crystal	symmetry	method	result
La2Ni4AlSi	P-3m1	DFT (r2SCAN)	electrons per atom (filled shells, La 5d) 2.2; band centre from the Fermi level (filled shells, La 5d) -2.43 eV; electrons per atom (filled shells, La 4f) 0.2; band centre from the Fermi level (filled shells, La 4f) -1.75 eV; electrons per atom (filled shells, Ni 3d) 8.9; band centre from the Fermi level (filled shells, Ni 3d) -2.01 eV
CrFr3H6	Fm-3m	DFT (r2SCAN)	electrons per atom (filled shells, Cr 3d) 4.8; band centre from the valence band top (filled shells, Cr 3d) -0.59 eV; electrons per atom (filled shells, H 1s) 1.4; band centre from the valence band top (filled shells, H 1s) -1.56 eV
CaSnS3O12	R3c	DFT (r2SCAN)	electrons per atom (filled shells, O 2p) 4.9; band centre from the valence band top (filled shells, O 2p) -2.83 eV
Ruddlesden–Popper NiK2F4	-	r2SCAN+U	electrons per atom (filled shells, K 3p) 6.0; band centre from the valence band top (filled shells, K 3p) -10.69 eV; electrons per atom (filled shells, Ni 3d) 8.2; band centre from the valence band top (filled shells, Ni 3d) -1.43 eV; electrons per atom (filled shells, F 2p) 5.8; band centre from the valence band top (filled shells, F 2p) -2.30 eV
Sn2BaSb2	I4/mmm	r2SCAN+rVV10	electrons per atom (filled shells, Ba 5p) 6.0; band centre from the Fermi level (filled shells, Ba 5p) -14.31 eV; electrons per atom (filled shells, Sn 5s) 1.6; band centre from the Fermi level (filled shells, Sn 5s) -7.36 eV; electrons per atom (filled shells, Sn 5p) 2.6; band centre from the Fermi level (filled shells, Sn 5p) -3.56 eV
Pt7ZrCa2P3	I-4m2	DFT (r2SCAN)	electrons per atom (filled shells, Zr 4d) 2.9; band centre from the Fermi level (filled shells, Zr 4d) -4.18 eV; electrons per atom (filled shells, Pt 5d) 8.9; band centre from the Fermi level (filled shells, Pt 5d) -4.13 eV; electrons per atom (filled shells, P 3p) 3.9; band centre from the Fermi level (filled shells, P 3p) -4.94 eV
CaScFe2Si2C	Cm	DFT (r2SCAN)	electrons per atom (filled shells, C 2p) 3.4; band centre from the Fermi level (filled shells, C 2p) -3.79 eV
Mg4SrBa8H	I4/m	DFT (r2SCAN)	electrons per atom (filled shells, Ba 5p) 6.0; band centre from the Fermi level (filled shells, Ba 5p) -14.56 eV; electrons per atom (filled shells, H 1s) 1.7; band centre from the Fermi level (filled shells, H 1s) -4.22 eV
scheelite RuRbO4	-	DFT (r2SCAN)	electrons per atom (filled shells, Rb 4p) 6.0; band centre from the valence band top (filled shells, Rb 4p) -9.94 eV; electrons per atom (filled shells, Ru 4d) 5.2; band centre from the valence band top (filled shells, Ru 4d) -6.78 eV; electrons per atom (filled shells, O 2p) 4.7; band centre from the valence band top (filled shells, O 2p) -4.04 eV
SnGa3	Fm-3m	DFT (r2SCAN)	electrons per atom (filled shells, Ga 4s) 1.4; band centre from the Fermi level (filled shells, Ga 4s) -5.02 eV; electrons per atom (filled shells, Ga 4p) 1.7; band centre from the Fermi level (filled shells, Ga 4p) -4.26 eV; electrons per atom (filled shells, Sn 5s) 1.4; band centre from the Fermi level (filled shells, Sn 5s) -6.54 eV
BiAcRa2O6	R-3	DFT (r2SCAN)	electrons per atom (filled shells, Bi 6s) 1.0; band centre from the valence band top (filled shells, Bi 6s) -7.85 eV; electrons per atom (filled shells, Bi 6p) 1.2; band centre from the valence band top (filled shells, Bi 6p) -3.29 eV; electrons per atom (filled shells, Ac 6d) 1.3; band centre from the valence band top (filled shells, Ac 6d) -2.19 eV
Zn2Rh5GeB2	P4/mbm	DFT (r2SCAN)	electrons per atom (filled shells, Ge 4p) 2.8; band centre from the Fermi level (filled shells, Ge 4p) -4.80 eV; electrons per atom (filled shells, B 2p) 2.4; band centre from the Fermi level (filled shells, B 2p) -5.10 eV